DFT results

Randomly distributed La_Si substitutional defects in tetragonal lanthanum disilicide (space group I4$_1$/amd, tetragonal) (6.2 per 100 lattice sites, or 9% of the Si sites) was studied in DFT-PBEsol (remark: from only two cells; the lattice partly rebuilt itself on relaxing; a cell changed shape, which a film might not allow), where its typical distance from La to the nearest La equals 3.44 Å, its typical distance from La to the nearest Si equals 3.04 Å and its typical distance from Si to the nearest Si equals 2.40 Å.